Simulation summary

Compound  Symmetry  Method  Result
Ni₃Rh₄Si  #139  DFT (r2SCAN)  net spin moment 0.28 μB per atom
Ca₂Ru₂Al  #71  DFT (r2SCAN)  unscreened intraband plasma energy 4.70 eV; minimum principal-axis bare plasma energy ħω_p,min 2.12 eV; first (lowest) plasmon energy 7.89 eV; −ε′/ε″ (633 nm) 0.13; solar-weighted absorptance of an optically thick sample 44 %; visible light transmission (VLT) through a 10 nm film 29 %
ScZr2Sn  P4/mmm  DFT (r2SCAN)  optical absorption per unit volume of a small spherical particle in water between 400 and 700 nm 19 μm²/μm³; optical absorption per unit volume of a small spherical particle in water between 700 and 1350 nm 5.1 μm²/μm³
Zr₂AlAs  #38  DFT (r2SCAN)  ε_1 at 633 nm 3.2; ε″(633 nm) 17